Calculated properties

PBE run on Nb2W2S4Te3Se, sheet (remark: doubtful: it includes the strain energy of another functional's geometry) finished: ΔE_mix vs. isostructural 2D NbWS₂Se₂ and 2D NbWS₂Te₂ = 0.027 meV per atom